Simulation summary

PBE0 predicts that In4GaAsPSb3 in Cm (remark: doubtful: it includes the strain energy of another functional's geometry) has an energy of mixing from In4GaAs2Sb3 and In4GaP2Sb3 in the Cm structure of 0.283 meV/atom.